[PET-OMat-S (machine-learned potential)] Cd5ZnS4Se2 (Cm): average volume per atom = 26.3 Å³ per atom